Simulation summary

Q: What does PET-OMat-S (machine-learned potential) give for CaCo<sub>2</sub>P<sub>2</sub> (I4/mmm)?
A: The volume is 14.2 Å³/atom.

Task: estimate the HSE06@PBE result for MgZnSnO<sub>4</sub> (Imma).
Answer: calculated smallest valence-to-conduction band gap at the same k-point 3.339 eV

Q: What does PW91 give for ScNb<sub>2</sub> (P6<sub>3</sub>/mmc)?
A: The N(E) within ~0.2 eV of E<sub>F</sub> is 1.211 states/eV per atom.

Task: estimate the rev-vdW-DF2 result for PbSi<sub>4</sub>C<sub>2</sub>Ge<sub>3</sub> (R3m) (biaxial ε<sub>∥</sub> = -2.4%, (0001) plane).
Answer: N(E) within ~0.2 eV of E<sub>F</sub> 0.301 states/eV per atom, strain-induced change in total energy 12.59 meV/atom and mean in-plane stress (negative in compression) -4.407 GPa

Q: What does DFT (PBEsol) give for Pb<sub>2</sub>SnTi<sub>3</sub>O<sub>9</sub> (P4/mmm)?
A: The enthalpy of formation is -2.36 eV per atom.

Q: What does DFT (PBEsol) give for LuRhCo (Imma)?
A: The bulk modulus K is 143 GPa.

Q: What does HSE06@PBE give for a sheet of Mo2S3Se (-0.75% uniaxial strain along a shortest lattice vector)?
A: The calculated smallest valence-to-conduction band gap at the same k-point is 2.177 eV.

Q: What does PET-MAD-S 1.6 (machine-learned potential) give for Zr<sub>3</sub>Mo<sub>3</sub>Bi<sub>2</sub> (R32)?
A: The volume is 19.6 Å³/atom.